First-principles data

Crystal & Symmetry & System & Functional & Remark & Result \\
\hline
Sr$_2$Ni$_2$Sn$_2$N & C2/m, #12 & (010) surface plane, 6.2 Å slab & PBEsol & - & DOS within ~0.2 eV of E$_F$ 0.547 states/eV per atom \\
Ca$_3$MgIn & Cmcm, #63 & (001) surface plane, 5.4 Å slab & PBEsol & - & DOS within ~0.2 eV of E$_F$ 0.866 states/eV per atom \\
ScTi$_3$In$_3$ & P6$_3$/m, #176 & (10-10) surface plane, 14.2 Å slab & HSE06 & - & DOS within ~0.2 eV of E$_F$ 0.617 states/eV per atom \\
Na$_6$MgSn$_2$ & C2/m, #12 & - & SOGGA & - & DOS within ~0.2 eV of E$_F$ 0.126 states/eV per atom \\
Zr2CoGa3 & P63/mmc & (10-10) surface, 13.5 Å film & PBEsol & - & DOS within ~0.2 eV of E$_F$ 0.944 states/eV per atom \\
YSc2Sb3 & - & (100) film, about 8 Å thick ({110} on the underlying cubic axes), with Lu for the outermost Y & HISS & - & DOS within ~0.2 eV of E$_F$ 0.084 states/eV per atom \\
HfAgZn & I4mm & - & LDA & - & DOS within ~0.2 eV of E$_F$ 0.807 states/eV per atom; average Fermi velocity 4.478 10⁵ m/s \\
Y$_2$Hf$_2$N$_3$ & C2/m, #12 & (010) surface plane, 6.7 Å slab & PBEsol & - & DOS within ~0.2 eV of E$_F$ 0.500 states/eV per atom \\
PtAu$_5$ & Cmmm, #65 & (010) surface plane, 11.9 Å slab & HSE06 & doubtful: the k-mesh, or the interpolation on it, may be too coarse & DOS within ~0.2 eV of E$_F$ 0.273 states/eV per atom \\
BaCuSe2 & - & (001) film, about 9 Å thick (on the ordered crystal's own axes) & HSE06 & - & DOS within ~0.2 eV of E$_F$ 0.191 states/eV per atom \\
MgYSc$_4$ & P4/mmm, #123 & (101) surface plane, 9.6 Å slab & r²SCAN+D3(BJ)+SOC & - & DOS within ~0.2 eV of E$_F$ 1.628 states/eV per atom \\
Nb$_4$InC$_2$P & P-6m2, #187 & (11-20) surface plane, 4.8 Å slab & PBEsol & - & DOS within ~0.2 eV of E$_F$ 0.673 states/eV per atom \\